compound & space group & system & theory & remark & computed bandgap energy [eV] \\
\hline
LaAu$_2$Zn$_2$ & I4/mmm, No. 139 & (100) surface, 4.1 Å film & r2SCAN+SOC & - & 0.00 \\
Zr6C3O2 & C2/m & (110) surface, 4.7 Å film & HSE06 & - & 0.00 \\
Ti2VC2 & C2/m & (001) surface, 16.6 Å film & HSE06 & - & 0.00 \\
Ti2VSi2Ge & Cmmm & (010) surface, 10.7 Å film & HSE06 & - & 0.00 \\
NbVO5 & P-1 & - & LDA+U & - & 1.67 \\
In$_2$AlN$_2$P & Imm2, No. 44 & (010) surface, 5.0 Å film & PBEsol & - & 0.00 \\
Rh2ZnB & Cmcm & - & HISS & - & 0.00 \\
CuMnBiSe3 & P21/m & (010) surface, 7.8 Å film & PBEsol+DMFT & not the ground state & 1.66 \\